Relaxed structures from a DFT study of the etch step (*N)2(*NH)SiF + HF(g) → (*N)2SiF2···*NH2 (HF adding across the Si-N back bond (to *NH), with a neighbouring group of the surface as the proton's relay) on β-Si3N4(0001) with 6.0 NH2 and 6.0 NH per nm²

They can include metastable forms and reference structures, such as a clean host or a free molecule. Learned potentials proposed many of the starting structures, and made any amorphous part.

A slab (F2H44N68Si45), relaxed in r2SCAN+rVV10 with the first 60 atoms held:
159
Lattice="13.1581 0 0 -6.5791 11.3953 0 0 0 25" pbc="T T F"
H 10.907 0.976 6
H 6.859 1.361 6
H 1.971 1.461 6
H 4.328 4.775 6
H 0.28 5.159 6
H 8.55 5.26 6
H -2.251 8.573 6
H 6.859 8.958 6
H 1.971 9.058 6
H 4.546 1.866 6.36
H -0.657 2.727 6.36
H 9.269 3.005 6.359
H -2.033 5.664 6.36
H 5.922 6.525 6.36
H 2.689 6.803 6.359
H 4.546 9.463 6.36
H -0.657 10.323 6.36
H -3.89 10.602 6.359
N 8.772 0 7.197
Si 10.487 0.212 7.197
Si 7.731 1.379 7.197
Si 1.52 2.207 7.197
N -0.203 2.392 7.197
N 4.609 2.426 7.197
N 8.752 2.779 7.197
N 2.193 3.798 7.197
Si 3.908 4.011 7.197
Si 1.152 5.177 7.197
Si 8.099 6.006 7.197
N -1.97 6.225 7.197
N 6.376 6.191 7.197
N 2.173 6.577 7.197
N -4.386 7.597 7.197
Si -2.672 7.809 7.197
Si 7.731 8.975 7.197
Si 1.52 9.804 7.197
N -0.203 9.989 7.197
N 4.609 10.023 7.197
N -4.406 10.375 7.197
N 4.386 0 8.649
N 10.985 1.02 8.649
N 1.97 1.372 8.649
N 6.783 1.406 8.649
Si 5.059 1.591 8.649
Si -1.152 2.42 8.649
Si 9.251 3.586 8.649
N -2.193 3.799 8.649
N 4.406 4.818 8.649
N 0.203 5.205 8.649
N 8.549 5.171 8.649
Si -1.52 5.389 8.649
Si 5.427 6.218 8.649
Si 2.672 7.384 8.649
N 4.386 7.597 8.649
N -2.173 8.617 8.649
N 1.97 8.969 8.649
N 6.782 9.003 8.649
Si 5.059 9.188 8.649
Si -1.152 10.017 8.649
Si -3.908 11.183 8.649
Si 10.493 0.191 10.093
Si 7.745 1.373 10.093
Si 1.516 2.192 10.145
N -0.215 2.399 10.083
N 4.628 2.422 10.093
N 8.766 2.781 10.095
N 2.196 3.787 10.121
Si 3.91 4.002 10.098
Si 1.166 5.172 10.096
Si 8.085 6.015 10.097
N -1.95 6.222 10.094
N 6.361 6.192 10.093
N 2.173 6.587 10.093
N -4.384 7.6 10.119
Si -2.665 7.806 10.105
Si 7.741 8.992 10.101
Si 1.498 9.797 10.102
N -0.225 9.99 10.099
N 4.623 10.009 10.098
N -4.4 10.399 10.111
N 2.201 11.383 10.118
N 6.815 1.373 11.54
Si 5.102 1.603 11.549
Si -1.202 2.425 11.481
Si 9.239 3.611 11.543
N 4.38 4.834 11.536
Si -1.488 5.398 11.547
Si 5.411 6.211 11.549
N 6.787 8.978 11.546
N 10.99 1.002 11.555
N 1.908 1.388 11.628
N -2.199 3.815 11.623
N 0.228 5.164 11.556
N 8.534 5.181 11.55
Si 2.659 7.39 11.558
N -2.183 8.611 11.56
N 1.943 8.964 11.556
Si 5.077 9.176 11.556
Si -1.182 10.02 11.561
Si -3.929 11.225 11.586
N 4.381 0.026 11.657
N 4.377 7.599 11.656
N -0.207 2.43 12.931
N 4.756 2.56 12.92
N 8.752 2.723 12.919
N 6.413 6.189 12.937
N -1.99 6.267 12.924
N 2.16 6.514 12.943
N -0.171 10.013 12.944
N 4.576 10.046 12.948
N -4.467 10.314 12.935
Si 10.456 0.204 13.008
Si 7.726 1.363 13.011
Si 3.926 4.044 13.008
Si 1.178 5.122 13.015
Si 8.108 6.007 13.012
Si -2.685 7.827 13.035
Si 7.709 8.935 13.015
Si 1.522 9.797 13.013
N 2.182 11.387 13.146
N 2.226 3.758 13.178
N 8.77 7.586 13.152
Si 1.631 2.135 13.272
H -0.397 3.303 13.455
H -0.702 1.764 13.571
H 2.916 6.477 13.627
H 6.074 6.86 13.626
H 4.131 9.407 13.608
H -0.515 10.674 13.637
H 4.48 1.935 13.667
H -2.278 5.638 13.665
H 9.093 3.153 13.769
H -4.094 10.681 13.798
F 2.842 1.202 13.943
N 11.105 0.981 14.416
N 0.144 4.988 14.39
N 4.299 4.957 14.43
N 6.725 8.829 14.431
N 2.105 8.983 14.421
N 6.794 1.314 14.464
N 8.618 5.166 14.453
N -2.182 8.493 14.538
H 5.264 5.174 14.625
H -0.455 5.76 14.644
H 1.795 8.036 14.58
H -1.225 8.818 14.566
H 6.052 9.561 14.598
H 6.201 2.094 14.699
F 1.002 2.044 14.846
H 7.97 4.479 14.815
H 10.602 1.714 14.89
H -2.781 9.176 14.977
H 11.618 0.419 15.078
H 0.544 4.524 15.193
H 8.879 5.802 15.196
H 7.283 0.957 15.272
H 3.803 4.657 15.257
H 7.22 8.577 15.274
H 2.078 9.53 15.27

A slab (F2H44N68Si45), relaxed in r2SCAN+rVV10 with the first 60 atoms held:
159
Lattice="13.1581 0 0 -6.5791 11.3953 0 0 0 25" pbc="T T F"
H 10.907 0.976 6
H 6.859 1.361 6
H 1.971 1.461 6
H 4.328 4.775 6
H 0.28 5.159 6
H 8.55 5.26 6
H -2.251 8.573 6
H 6.859 8.958 6
H 1.971 9.058 6
H 4.546 1.866 6.36
H -0.657 2.727 6.36
H 9.268 3.005 6.359
H -2.033 5.664 6.36
H 5.922 6.525 6.36
H 2.69 6.803 6.359
H 4.546 9.463 6.36
H -0.657 10.323 6.36
H -3.89 10.602 6.359
N 8.772 0 7.197
Si 10.487 0.212 7.197
Si 7.731 1.378 7.197
Si 1.52 2.207 7.197
N -0.203 2.392 7.197
N 4.609 2.426 7.197
N 8.752 2.779 7.197
N 2.193 3.798 7.197
Si 3.908 4.011 7.197
Si 1.152 5.177 7.197
Si 8.099 6.006 7.197
N -1.97 6.225 7.197
N 6.376 6.19 7.197
N 2.173 6.577 7.197
N -4.386 7.597 7.197
Si -2.672 7.809 7.197
Si 7.731 8.975 7.197
Si 1.52 9.804 7.197
N -0.203 9.989 7.197
N 4.609 10.023 7.197
N -4.406 10.375 7.197
N 4.386 0 8.649
N 10.985 1.02 8.649
N 1.97 1.372 8.649
N 6.782 1.406 8.649
Si 5.059 1.591 8.649
Si -1.152 2.42 8.649
Si 9.251 3.586 8.649
N -2.193 3.798 8.649
N 4.406 4.818 8.649
N 0.203 5.205 8.649
N 8.549 5.171 8.649
Si -1.52 5.39 8.649
Si 5.427 6.218 8.649
Si 2.672 7.384 8.649
N 4.386 7.597 8.649
N -2.173 8.617 8.649
N 1.97 8.969 8.649
N 6.782 9.003 8.649
Si 5.059 9.188 8.649
Si -1.152 10.017 8.649
Si -3.908 11.183 8.649
Si 10.494 0.19 10.095
Si 7.744 1.373 10.093
Si 1.515 2.191 10.145
N -0.217 2.4 10.085
N 4.627 2.421 10.094
N 8.764 2.782 10.094
N 2.195 3.787 10.122
Si 3.909 4.001 10.098
Si 1.164 5.172 10.096
Si 8.084 6.015 10.097
N -1.95 6.22 10.095
N 6.361 6.192 10.092
N 2.171 6.587 10.093
N -4.383 7.6 10.125
Si -2.664 7.805 10.105
Si 7.742 8.995 10.103
Si 1.499 9.797 10.103
N -0.224 9.99 10.099
N 4.623 10.008 10.098
N -4.401 10.4 10.107
N 2.201 11.383 10.12
N 6.815 1.376 11.542
Si -1.202 2.421 11.484
Si 9.237 3.609 11.541
N 4.381 4.831 11.536
N 8.532 5.18 11.55
Si 5.41 6.209 11.548
N 10.991 0.997 11.559
N 1.904 1.384 11.626
Si 5.1 1.602 11.551
N -2.202 3.812 11.629
N 0.225 5.165 11.557
Si -1.491 5.396 11.552
Si 2.658 7.389 11.558
N -2.176 8.608 11.558
N 1.944 8.964 11.557
N 6.791 8.983 11.551
Si 5.079 9.172 11.554
Si -1.18 10.022 11.56
Si -3.932 11.224 11.587
N 4.38 0.024 11.657
N 4.377 7.597 11.652
N -0.207 2.427 12.934
N 4.756 2.557 12.923
N 8.749 2.719 12.916
N 6.413 6.196 12.934
N -2.002 6.262 12.931
N 2.16 6.51 12.943
N -0.17 10.004 12.942
N 4.575 10.038 12.946
N -4.457 10.307 12.932
Si 10.458 0.194 13.012
Si 7.723 1.355 13.014
Si 3.925 4.039 13.009
Si 1.181 5.116 13.013
Si 8.106 6.002 13.012
Si -2.683 7.835 13.026
Si 7.714 8.936 13.019
Si 1.521 9.793 13.016
N 2.226 3.753 13.177
N 8.774 7.578 13.182
N 2.184 11.384 13.152
Si 1.634 2.125 13.276
H -0.387 3.306 13.453
H -0.706 1.772 13.575
H -2.364 5.625 13.635
H 2.918 6.474 13.626
H 6.074 6.866 13.624
H 4.134 9.398 13.608
H 4.471 1.93 13.666
H 9.226 3.037 13.748
H -3.867 10.471 13.739
H -0.536 10.635 13.652
F 2.84 1.198 13.94
N 11.101 0.957 14.43
N 0.14 4.978 14.382
N 4.3 4.955 14.429
N 8.622 5.15 14.444
N -2.239 8.694 14.449
N 6.714 8.823 14.428
N 2.103 8.98 14.423
N 6.797 1.309 14.467
H 5.268 5.162 14.625
H -0.494 5.728 14.607
H 1.796 8.033 14.591
H -1.263 8.86 14.636
H 6.045 9.563 14.574
H 6.195 2.079 14.711
H 8.05 4.357 14.706
F 1 2.047 14.85
H 11.706 0.421 15.035
H 10.578 1.633 14.964
H 0.531 4.524 15.196
H 8.706 5.771 15.239
H 7.265 0.92 15.272
H 3.807 4.648 15.256
H -2.752 8.462 15.287
H 7.226 8.627 15.277
H 2.106 9.53 15.27

A slab (F2H44N68Si45), relaxed in r2SCAN+rVV10 with the first 60 atoms held:
159
Lattice="13.1581 0 0 -6.5791 11.3953 0 0 0 25" pbc="T T F"
H 10.907 0.976 6
H 6.859 1.361 6
H 1.971 1.461 6
H 4.328 4.775 6
H 0.28 5.159 6
H 8.55 5.26 6
H -2.251 8.573 6
H 6.859 8.958 6
H 1.971 9.058 6
H 4.546 1.866 6.36
H -0.657 2.727 6.36
H 9.269 3.005 6.359
H -2.033 5.664 6.36
H 5.922 6.525 6.36
H 2.689 6.803 6.359
H 4.546 9.463 6.36
H -0.657 10.323 6.36
H -3.89 10.602 6.359
N 8.772 0 7.197
Si 10.487 0.212 7.197
Si 7.731 1.379 7.197
Si 1.52 2.207 7.197
N -0.203 2.392 7.197
N 4.609 2.426 7.197
N 8.752 2.779 7.197
N 2.193 3.798 7.197
Si 3.908 4.011 7.197
Si 1.152 5.177 7.197
Si 8.099 6.006 7.197
N -1.97 6.225 7.197
N 6.376 6.191 7.197
N 2.173 6.577 7.197
N -4.386 7.597 7.197
Si -2.672 7.809 7.197
Si 7.731 8.975 7.197
Si 1.52 9.804 7.197
N -0.203 9.989 7.197
N 4.609 10.023 7.197
N -4.406 10.375 7.197
N 4.386 0 8.649
N 10.985 1.02 8.649
N 1.97 1.372 8.649
N 6.783 1.406 8.649
Si 5.059 1.591 8.649
Si -1.152 2.42 8.649
Si 9.251 3.586 8.649
N -2.193 3.799 8.649
N 4.406 4.818 8.649
N 0.203 5.205 8.649
N 8.549 5.171 8.649
Si -1.52 5.389 8.649
Si 5.427 6.218 8.649
Si 2.672 7.384 8.649
N 4.386 7.597 8.649
N -2.173 8.617 8.649
N 1.97 8.969 8.649
N 6.782 9.003 8.649
Si 5.059 9.188 8.649
Si -1.152 10.017 8.649
Si -3.908 11.183 8.649
N 8.769 0.001 10.122
Si 10.49 0.2 10.106
Si 7.739 1.392 10.102
Si 1.51 2.216 10.089
N -0.216 2.389 10.099
N 4.62 2.414 10.098
N 8.759 2.795 10.098
N 2.193 3.805 10.124
Si 3.916 4 10.101
Si 1.161 5.193 10.094
Si 8.088 6.007 10.106
N -1.958 6.213 10.092
N 6.36 6.182 10.092
N 2.176 6.595 10.097
N -4.382 7.596 10.116
Si -2.665 7.8 10.105
Si 7.739 8.98 10.1
Si 1.503 9.808 10.101
N -0.223 9.99 10.098
N 4.618 10.01 10.093
N -4.399 10.39 10.102
N 1.988 1.406 11.539
Si -1.512 5.379 11.546
N 6.798 8.984 11.545
Si 5.085 9.178 11.549
N 10.98 0.996 11.564
N 6.802 1.427 11.562
Si 5.081 1.586 11.558
Si -1.169 2.391 11.557
Si 9.248 3.615 11.554
N -2.187 3.791 11.639
N 4.399 4.802 11.559
N 0.215 5.21 11.552
N 8.538 5.187 11.563
Si 5.415 6.206 11.551
Si 2.669 7.414 11.552
N 4.384 7.594 11.64
N -2.171 8.598 11.562
N 1.949 8.979 11.555
Si -1.165 10 11.565
Si -3.913 11.203 11.558
N 4.388 0.002 11.659
N -0.145 2.392 12.937
N 4.56 2.46 12.938
N 8.758 2.74 12.941
N 6.411 6.2 12.931
N -2.002 6.251 12.925
N 2.173 6.538 12.939
N -0.15 10.018 12.944
N 4.59 10.042 12.928
N -4.476 10.361 12.93
Si 10.492 0.204 13.047
Si 7.741 1.37 13.021
Si 1.536 2.24 12.968
Si 3.905 4.035 13.03
Si 1.159 5.175 12.986
Si 8.106 6.018 13.043
Si -2.685 7.82 13.039
Si 7.711 8.96 13.025
Si 1.549 9.815 13.024
N 8.779 0.01 13.159
N 2.187 3.811 13.19
N -4.386 7.606 13.153
H 2.927 6.501 13.623
H 6.059 6.847 13.634
H 4.242 9.413 13.647
H -0.486 10.701 13.622
H 4.33 1.837 13.703
H -0.626 2.778 13.744
H 9.429 2.876 13.689
H -2.283 5.613 13.665
H -4.097 10.711 13.798
F 2.016 1.413 14.264
N 6.753 1.314 14.444
N 4.331 4.919 14.447
N 6.746 8.871 14.445
N 2.124 9.008 14.431
N 11.033 0.835 14.547
N 0.179 5.276 14.477
N 8.458 5.256 14.533
H -0.271 6.19 14.533
N -2.164 8.511 14.519
H -1.262 8.963 14.54
H 12.038 0.887 14.644
H 8.256 4.274 14.639
H 5.307 5.134 14.596
H 6.191 2.126 14.651
H 1.809 8.077 14.65
H 6.12 9.622 14.689
H -0.907 4.451 14.754
H 10.641 1.669 14.959
F -1.772 3.873 14.968
H 9.261 5.516 15.083
H -2.835 8.999 15.09
H 7.255 1.011 15.268
H 3.897 4.584 15.296
H 0.802 5.181 15.275
H 7.191 8.462 15.253
H 2.239 9.582 15.253

A slab (F2H44N68Si45), relaxed in r2SCAN+rVV10 with the first 60 atoms held:
159
Lattice="13.1581 0 0 -6.5791 11.3953 0 0 0 25" pbc="T T F"
H 10.907 0.976 6
H 6.859 1.361 6
H 1.971 1.461 6
H 4.328 4.775 6
H 0.28 5.159 6
H 8.55 5.26 6
H -2.251 8.573 6
H 6.859 8.958 6
H 1.971 9.058 6
H 4.546 1.866 6.36
H -0.657 2.727 6.36
H 9.269 3.005 6.359
H -2.033 5.664 6.36
H 5.922 6.525 6.36
H 2.689 6.803 6.359
H 4.546 9.463 6.36
H -0.657 10.323 6.36
H -3.89 10.602 6.359
N 8.772 0 7.197
Si 10.487 0.212 7.197
Si 7.731 1.379 7.197
Si 1.52 2.207 7.197
N -0.203 2.392 7.197
N 4.609 2.426 7.197
N 8.752 2.779 7.197
N 2.193 3.798 7.197
Si 3.908 4.011 7.197
Si 1.152 5.177 7.197
Si 8.099 6.006 7.197
N -1.97 6.225 7.197
N 6.376 6.191 7.197
N 2.173 6.577 7.197
N -4.386 7.597 7.197
Si -2.672 7.809 7.197
Si 7.731 8.975 7.197
Si 1.52 9.804 7.197
N -0.203 9.989 7.197
N 4.609 10.023 7.197
N -4.406 10.375 7.197
N 4.386 0 8.649
N 10.985 1.02 8.649
N 1.97 1.372 8.649
N 6.783 1.406 8.649
Si 5.059 1.591 8.649
Si -1.152 2.42 8.649
Si 9.251 3.586 8.649
N -2.193 3.799 8.649
N 4.406 4.818 8.649
N 0.203 5.205 8.649
N 8.549 5.171 8.649
Si -1.52 5.389 8.649
Si 5.427 6.218 8.649
Si 2.672 7.384 8.649
N 4.386 7.597 8.649
N -2.173 8.617 8.649
N 1.97 8.969 8.649
N 6.782 9.003 8.649
Si 5.059 9.188 8.649
Si -1.152 10.017 8.649
Si -3.908 11.183 8.649
Si 10.487 0.202 10.103
Si 7.735 1.384 10.099
Si 1.51 2.218 10.088
N -0.214 2.391 10.098
N 4.614 2.415 10.096
N 8.759 2.788 10.098
N 2.196 3.808 10.128
Si 3.918 4.003 10.103
Si 1.162 5.194 10.095
Si 8.093 6.005 10.107
N -1.96 6.217 10.091
N 6.362 6.182 10.1
N 2.184 6.593 10.097
N -4.384 7.597 10.118
Si -2.666 7.803 10.104
Si 7.737 8.981 10.1
Si 1.502 9.806 10.099
N -0.224 9.986 10.097
N 4.618 10.012 10.094
N -4.403 10.391 10.101
N 2.189 11.393 10.112
N 1.981 1.406 11.54
N 6.784 1.385 11.543
Si -1.513 5.38 11.542
N 1.95 8.974 11.55
N 6.795 8.994 11.549
N 10.968 1.009 11.554
Si 5.075 1.579 11.551
Si -1.173 2.397 11.554
Si 9.252 3.596 11.559
N -2.184 3.797 11.621
N 4.409 4.804 11.565
N 0.215 5.217 11.554
N 8.554 5.187 11.567
Si 5.424 6.21 11.566
Si 2.677 7.414 11.551
N -2.173 8.599 11.562
Si 5.08 9.196 11.56
Si -1.167 10.002 11.563
Si -3.919 11.205 11.557
N 4.394 7.601 11.655
N -2.201 11.394 11.658
N -0.152 2.4 12.937
N 4.556 2.456 12.934
N 8.743 2.73 12.931
N -2.012 6.252 12.922
N 2.181 6.538 12.935
N -0.159 10.007 12.948
N 4.587 10.069 12.94
N -4.475 10.368 12.934
Si 10.472 0.237 13.045
Si 7.729 1.372 13.004
Si 1.527 2.238 12.969
Si 3.898 4.029 13.026
Si 1.164 5.18 12.983
Si 8.122 6.024 13.028
N 6.42 6.211 12.966
Si -2.682 7.826 13.037
Si 7.715 8.97 13.019
Si 1.544 9.816 13.013
N 8.763 0.009 13.123
N -4.385 7.616 13.142
N 2.183 3.809 13.184
H 2.932 6.5 13.623
H 6.104 6.942 13.607
H 4.199 9.439 13.64
H -0.479 10.708 13.616
H 4.318 1.829 13.693
H -0.634 2.783 13.743
H 8.731 3.352 13.745
H -2.18 5.633 13.707
H -4.021 10.664 13.787
F 2.009 1.417 14.267
N 6.75 1.326 14.434
N 4.315 4.921 14.442
N 6.736 8.864 14.436
N 2.134 9.019 14.423
N 10.972 0.913 14.537
N 8.49 5.119 14.46
H 5.279 5.205 14.538
N 0.208 5.303 14.488
N -2.17 8.527 14.514
H -1.291 9.019 14.55
H 6.18 2.138 14.621
H -0.202 6.234 14.559
H 1.817 8.09 14.648
H 6.09 9.613 14.638
H 11.97 0.901 14.698
H 10.62 1.828 14.792
H -0.904 4.522 14.789
H 9.385 5.172 14.927
F -1.803 4.012 15.013
H 7.746 5.065 15.139
H -2.853 8.904 15.149
H 2.227 9.603 15.242
H 7.288 1.079 15.255
H 3.936 4.561 15.307
H 0.845 5.184 15.272
H 7.221 8.555 15.266

A slab (FH43N68Si45), relaxed in r2SCAN+rVV10 with the first 60 atoms held:
157
Lattice="13.1581 0 0 -6.5791 11.3953 0 0 0 25" pbc="T T F"
H 10.907 0.976 6
H 6.859 1.361 6
H 1.971 1.461 6
H 4.328 4.775 6
H 0.28 5.159 6
H 8.55 5.26 6
H -2.251 8.573 6
H 6.859 8.958 6
H 1.971 9.058 6
H 4.546 1.866 6.36
H -0.657 2.727 6.36
H 9.269 3.005 6.359
H -2.033 5.664 6.36
H 5.922 6.525 6.36
H 2.689 6.803 6.359
H 4.546 9.463 6.36
H -0.657 10.323 6.36
H -3.89 10.602 6.359
N 8.772 0 7.197
Si 10.487 0.212 7.197
Si 7.731 1.379 7.197
Si 1.52 2.207 7.197
N -0.203 2.392 7.197
N 4.609 2.426 7.197
N 8.752 2.779 7.197
N 2.193 3.798 7.197
Si 3.908 4.011 7.197
Si 1.152 5.177 7.197
Si 8.099 6.006 7.197
N -1.97 6.225 7.197
N 6.376 6.191 7.197
N 2.173 6.577 7.197
N -4.386 7.597 7.197
Si -2.672 7.809 7.197
Si 7.731 8.975 7.197
Si 1.52 9.804 7.197
N -0.203 9.989 7.197
N 4.609 10.023 7.197
N -4.406 10.375 7.197
N 4.386 0 8.649
N 10.985 1.02 8.649
N 1.97 1.372 8.649
N 6.783 1.406 8.649
Si 5.059 1.591 8.649
Si -1.152 2.42 8.649
Si 9.251 3.586 8.649
N -2.193 3.799 8.649
N 4.406 4.818 8.649
N 0.203 5.205 8.649
N 8.549 5.171 8.649
Si -1.52 5.389 8.649
Si 5.427 6.218 8.649
Si 2.672 7.384 8.649
N 4.386 7.597 8.649
N -2.173 8.617 8.649
N 1.97 8.969 8.649
N 6.782 9.003 8.649
Si 5.059 9.188 8.649
Si -1.152 10.017 8.649
Si -3.908 11.183 8.649
N 8.772 0.001 10.13
Si 10.493 0.2 10.103
Si 7.74 1.392 10.102
Si 1.509 2.217 10.088
N -0.217 2.39 10.098
N 4.618 2.416 10.096
N 8.763 2.793 10.097
N 2.193 3.805 10.123
Si 3.915 4.002 10.101
Si 1.158 5.194 10.101
Si 8.086 6.006 10.101
N -1.96 6.213 10.094
N 6.36 6.185 10.095
N 2.179 6.594 10.096
N -4.386 7.594 10.119
Si -2.666 7.799 10.104
Si 7.736 8.979 10.1
Si 1.504 9.806 10.102
N -0.221 9.99 10.096
N 4.617 10.01 10.094
N -4.401 10.387 10.101
N 1.979 1.397 11.538
N 6.789 8.987 11.546
N 10.992 1.002 11.559
N 6.796 1.42 11.556
Si 5.077 1.587 11.553
Si -1.162 2.405 11.562
Si 9.249 3.607 11.56
N 4.407 4.803 11.558
N 0.217 5.215 11.555
N 8.536 5.179 11.554
Si -1.504 5.391 11.557
Si 5.419 6.207 11.558
Si 2.666 7.404 11.557
N -2.183 8.608 11.557
N 1.953 8.977 11.556
Si 5.076 9.18 11.554
Si -1.169 10.002 11.559
Si -3.912 11.201 11.555
N 4.386 0.005 11.651
N -2.186 3.798 11.658
N 4.384 7.594 11.651
N 4.561 2.461 12.934
N 8.748 2.733 12.941
N 6.423 6.204 12.942
N -2.002 6.269 12.93
N 2.166 6.534 12.941
N -0.155 10.022 12.935
N 4.569 10.05 12.936
N -4.469 10.359 12.93
Si 10.479 0.225 13.023
Si 7.728 1.366 13.017
Si 1.542 2.247 12.959
N -0.147 2.403 12.953
Si 3.899 4.036 13.024
Si 1.136 5.177 13.023
Si 8.124 6.016 13.019
Si -2.687 7.831 13.039
Si 7.709 8.965 13.018
Si 1.539 9.808 13.02
N 8.773 0.002 13.183
N 2.192 3.811 13.174
N -4.394 7.612 13.153
H 9.496 2.701 13.632
H -0.479 3.095 13.625
H -2.377 5.643 13.641
H 2.915 6.502 13.632
H 6.08 6.875 13.628
H 4.175 9.417 13.63
H -0.503 10.684 13.627
H 4.316 1.836 13.692
H -4.206 10.794 13.802
F 2.028 1.409 14.253
N 10.916 1.125 14.432
N 6.729 1.308 14.436
N 4.331 4.92 14.439
N 0.143 5.084 14.43
N 8.7 5.208 14.427
N 6.734 8.896 14.438
N 2.095 8.98 14.431
N -2.18 8.519 14.53
H 11.896 1.312 14.584
H 6.164 2.124 14.626
H 8.385 4.272 14.628
H 5.305 5.134 14.589
H -0.51 5.832 14.612
H 1.766 8.037 14.579
H -1.22 8.836 14.558
H 6.092 9.654 14.614
H -2.777 9.219 14.943
H 10.465 0.817 15.281
H 7.237 1.033 15.266
H 3.873 4.62 15.288
H 0.625 4.799 15.271
H 8.788 5.775 15.257
H 7.223 8.615 15.276
H 2.043 9.524 15.281
